Within r2SCAN, Ir2TlAs2 (space group #139) is found to have a net spin moment of 0.00 μB per atom.

Rb2Ir2Pt2GeSiAs2 (space group #5) was studied in PBEsol, where its net spin moment equals 0.00 μB per atom.

Ba3Ta2O8 (space group R-3m) was studied in HSE06, where its net spin moment equals 0.00 μB per atom.

Within r²SCAN+rVV10, Rh2SnAs (space group #11) is found to have a net spin moment of 0.00 μB per atom.

Within r²SCAN+rVV10, CaCuP (space group #194) is found to have a net spin moment of 0.00 μB per atom.

Within HSE06, ScIn2(BO3)3 (space group #165) is found to have a net spin moment of 0.00 μB per atom.

Within r²SCAN+rVV10, NaTa6Ni30Cu6Te6 (space group #65) is found to have a net spin moment of 0.00 μB per atom.

Within r2SCAN, NaSr5GeSe5 (space group #6) is found to have a net spin moment of 0.00 μB per atom.

Within r2SCAN, Fe3Co2Ge3 (space group P63/mcm) (remark: the magnetic order is undecided) is found to have a net spin moment of 0.97 μB per atom.

Within r2SCAN, RhSnBr5 (space group #4) is found to have a net spin moment of 0.00 μB per atom.

Zr6Hg2C5 (space group #166) was studied in r2SCAN, where its net spin moment equals 0.00 μB per atom.

Within r²SCAN+rVV10, BeHgSi2As4 (space group #82) is found to have a net spin moment of 0.00 μB per atom.

Within r²SCAN+rVV10, LiSr2SbTe (space group #194) is found to have a net spin moment of 0.00 μB per atom.

Within HSE06, BaLaAlTiO6 (space group #216) is found to have a net spin moment of 0.00 μB per atom.

LiZn2AlTe4 (space group #121) was studied in r2SCAN, where its net spin moment equals 0.00 μB per atom.

hexagonal ReB2 was studied in r2SCAN, where its net spin moment equals 0.00 μB per atom.

Na2SO4 (space group #70) was studied in r²SCAN+rVV10, where its net spin moment equals 0.00 μB per atom.

Within r2SCAN, Mg2TiB4 (space group R-3m) is found to have a net spin moment of 0.00 μB per atom.

Within r2SCAN, CdHfO3 (space group R3c) is found to have a net spin moment of 0.00 μB per atom.

Li3CuHgZnSnSiS8 (space group P1) was studied in r2SCAN, where its net spin moment equals 0.00 μB per atom.

PbY8Ta3O21 (space group #1) was studied in r²SCANh, where its net spin moment equals 0.00 μB per atom.

Ni2SiAs (space group #11) was studied in r2SCAN, where its net spin moment equals 0.00 μB per atom.

Within r2SCAN, PrOsSi (space group #109) (remark: 4f moments left out) is found to have a net spin moment of 0.00 μB per atom.

ZnZrN2 (space group #166) was studied in HSE06, where its net spin moment equals 0.00 μB per atom.

Within r²SCAN+rVV10, Al5As3S3 (space group #4) is found to have a net spin moment of 0.00 μB per atom.

ZnBe3Se4 (space group Pmn21) was studied in r2SCAN, where its net spin moment equals 0.00 μB per atom.

Within r2SCAN, Ba4GeO (space group #63) (remark: the magnetic order is undecided) is found to have a net spin moment of 0.27 μB per atom.

BiCuF8 (space group #2) was studied in HSE06+D3 (remark: the magnetic order is undecided), where its net spin moment equals 0.10 μB per atom.

Ta10Ge6Si (space group #162) was studied in r2SCAN, where its net spin moment equals 0.00 μB per atom.

Ti4MoN6 (space group #12) was studied in r2SCAN (remark: the magnetic order is undecided), where its net spin moment equals 0.02 μB per atom.

Within r2SCAN, Ca2PbZrO6 (space group #2) is found to have a net spin moment of 0.00 μB per atom.

Within r²SCAN+U, Ni3GeV4O16 (space group #12) (remark: the magnetic order is undecided) is found to have a net spin moment of 0.17 μB per atom.